{"formula": "CaGd2O4", "sg": "Fd-3m", "case": "neutral vacancy on the Gd sublattice, 28 atoms per supercell", "xc": "PBE0", "computed largest energy gap near the Fermi level [eV]": 4.024, "M_tot per cell [Bohr magnetons]": 46, "largest atomic spin magnetic moment [Bohr magnetons]": 6.931}